[SevenNet-l3i5 (machine-learned potential)] TaNbO4 in P21/c, +3.6% biaxial strain in the (100) plane: energy relative to the unstrained cell = 30.98 meV/atom, mean in-plane stress, positive in tension = 11.34 GPa
[PBEsol] LiAlPI in P63mc, +2% biaxial strain in the (0001) plane, other dimensions held: energy relative to the unstrained cell = 3.711 meV/atom, mean in-plane stress, positive in tension = 1.138 GPa
[MACE-MPA-0+D3(BJ) (machine-learned potential)] ScZnInO4 in R3m, +1% biaxial strain in the (0001) plane: energy relative to the unstrained cell = 2.269 meV/atom, mean in-plane stress, positive in tension = 2.774 GPa
[r2SCAN] Hf2NbN3 in I4/mmm, #139, under uniaxial strain of +2.4% in the [001] direction (remark: doubtful): energy relative to the unstrained cell = 9.588 meV/atom
[SevenNet-0 (machine-learned potential)] IrCo3GeSi3 in R3, #146, uniaxial strain ∥ [11-20]: +3%, transverse dimensions constant: energy relative to the unstrained cell = 7.550 meV/atom, uniaxial stress, positive in tension = 6.183 GPa
[PET-MAD-S 1.6 (machine-learned potential)] TaNbO5 in Pmc21, #26, +2.4% biaxial strain in (010), no Poisson relaxation: energy relative to the unstrained cell = 8.771 meV/atom, mean in-plane stress, positive in tension = 3.671 GPa
[PBE] MgZnO2 in R-3m, -1% uniaxial strain along [1-100]: energy relative to the unstrained cell = 0.865 meV/atom, uniaxial stress, positive in tension = -2.710 GPa
[CHGNet 0.3.0 (machine-learned potential)] CoCu in P-6m2, #187, biaxially strained by -0.8% in the (10-10) plane: energy relative to the unstrained cell = 0.963 meV/atom, mean in-plane stress, positive in tension = -1.649 GPa
[MACE-MPA-0 (machine-learned potential)] AlInGa4P4As2 in Cm, #8, biaxially strained by +2% in the (100) plane: energy relative to the unstrained cell = 8.806 meV/atom, mean in-plane stress, positive in tension = 2.997 GPa
[PET-MAD-S 1.6 (machine-learned potential)] Li4AlTaO6 in Amm2, #38, +3% biaxial strain in (100), no Poisson relaxation: energy relative to the unstrained cell = 9.152 meV/atom, mean in-plane stress, positive in tension = 4.308 GPa
[optB88-vdW] YPtBi in F-43m, +2% uniaxial strain along [111], other dimensions held: energy relative to the unstrained cell = 4.551 meV/atom, uniaxial stress, positive in tension = 2.761 GPa
[PET-OMAD-S+D3(BJ) (machine-learned potential)] CsLuS2 in P63/mmc, -3% biaxial strain in the (0001) plane: energy relative to the unstrained cell = 14.04 meV/atom, mean in-plane stress, positive in tension = -2.820 GPa
[PBEsol] HfSnO4 in P21/m, #11, biaxially strained by +1% in the (010) plane: energy relative to the unstrained cell = 1.697 meV/atom, mean in-plane stress, positive in tension = 2.569 GPa
[r2SCAN] In3P2As in Pmm2, +1% biaxial strain in the (001) plane: energy relative to the unstrained cell = 1.442 meV/atom, mean in-plane stress, positive in tension = 0.868 GPa
[PET-OMAD-S (machine-learned potential)] In2Ga2P3As in Pmm2, #25, under uniaxial strain of -1% in the [100] direction: energy relative to the unstrained cell = 0.669 meV/atom, uniaxial stress, positive in tension = -0.923 GPa
[SevenNet-0 (machine-learned potential)] SiGe3C4 in P-43m, +2% uniaxial strain along [001]: energy relative to the unstrained cell = 2.830 meV/atom, uniaxial stress, positive in tension = 3.893 GPa
[LAK] HfPtSi in F-43m, #216, under uniaxial strain of +3% in the [001] direction: energy relative to the unstrained cell = 7.470 meV/atom, uniaxial stress, positive in tension = 4.218 GPa
[PET-MAD-S 1.6 (machine-learned potential)] GaScAl2O6 in R3, #146, biaxially strained by -1% in the (0001) plane: energy relative to the unstrained cell = 3.034 meV/atom, mean in-plane stress, positive in tension = -5.220 GPa
[PET-OMat-S (machine-learned potential)] Ta4Nb3C7 in R-3m, -2% biaxial strain in the (0001) plane: energy relative to the unstrained cell = 14.95 meV/atom, mean in-plane stress, positive in tension = -11.08 GPa
[PBEsol] In2AlSb2As in P3m1, #156, biaxially strained by -1.2% in the (0001) plane: energy relative to the unstrained cell = 3.411 meV/atom, mean in-plane stress, positive in tension = -1.317 GPa
[PBEsol] KBe2BO3F2 in R32, +0.8% uniaxial strain along [11-20]: energy relative to the unstrained cell = 0.412 meV/atom, uniaxial stress, positive in tension = 1.568 GPa
[SCAN] ZrBeSi in P63/mmc, #194, biaxially strained by -3% in the (11-20) plane: energy relative to the unstrained cell = 29.41 meV/atom, mean in-plane stress, positive in tension = -11.48 GPa
[PET-OMat-S (machine-learned potential)] MnFePtNi in Pmm2, #25, +3% biaxial strain in (010), no Poisson relaxation: energy relative to the unstrained cell = 21.81 meV/atom, mean in-plane stress, positive in tension = 8.785 GPa
[AM05] PbSi3C4 in P3m1, #156, uniaxial strain ∥ [11-20]: +1.5%, transverse dimensions constant: energy relative to the unstrained cell = 3.115 meV/atom, uniaxial stress, positive in tension = 5.259 GPa